Simulation summary

Formula  Case  Functional  Remark  Segregation energy from the same defect in bulk NiAl (negative if bound) [eV]
vacancy-mediated diffusion of substitutional Nb paired with a vacancy on the Ni sublattice along the Σ3 (112)[1-10] symmetric tilt boundary of CsCl-type NiAl  -  RPBE  not checked against measurements  -0.75
diffusion of the interstitial H along the coincidence interface of NiAl(110) with N-terminated wurtzite AlN(000-1)  commensurate 8:11 interface supercell, rotated 12.4°, AlN strained 3.7%/-2.7%  RPBE  the same calculation in r2SCAN missed its lab check; an idealized interface  -0.77
diffusion of the pair of substitutional Cl and a vacancy on Ni sites along the coincidence interface of NiAl(110) with O-terminated α-quartz SiO2(0001)  matched at 15:8 surface cells, rotated by 30°, SiO2 strained by 2.9% and 0.8%  RPBE  the same calculation in r2SCAN missed its lab check; an idealized interface  -5.29